* SiS2 [Pna21], (110) surface, 13.9 Å film: optB88-vdW calculated band gap 1.03 eV
* Ti2CoZn [P4/mmm]: HSE06 (remark: doubtful: it includes the strain energy of another functional's geometry) formation energy per atom -0.06 eV per atom
* SrAg3Ga2 [P6/mmm], neutral Sr interstitial, 36-atom cell: r2SCAN average DOS within approximately ±0.4 eV of the Fermi level 0.414 states/eV per atom
* Ga7Al7O13F [R3]: LDA average DOS within approximately ±0.4 eV of the Fermi level 0.101 states/eV per atom